an independent-particle absorption spectrum with spin-orbit coupling (r2SCAN, with HSE06's shift) run on indium(II) sulfide (P6_3/mmc, No. 194), gap: HSE06, wavelength: 589, thickness: 500 finished: calculated absorption onset relative to the band gap with spin–orbit coupling = 0.10 eV, refractive index n at 589 nm (with SOC) = 2.79, birefringence at 589 nm with SOC = 0.218